We ran phonons alone in PBEsol, at 300 K on ThBeSi (thorium beryllium silicide) (No. 194) and found that its electronic mean free path ℓ at room temperature is 30.6 nm. We ran phonons alone in PBEsol, at 300 K on Li2CuGe2 (lithium copper germanide) (No. 141) and found that its electronic mean free path ℓ at room temperature is 12.9 nm. We ran phonons alone in PBEsol, at 300 K on the Li-Mg-In compound LiMg4In (No. 38) and found that its electronic mean free path ℓ at room temperature is 16.3 nm. We ran phonons alone in PBEsol, at 300 K on LaRhN (lanthanum rhodium nitride) (No. 131) and found that its electronic mean free path ℓ at room temperature is 13.4 nm.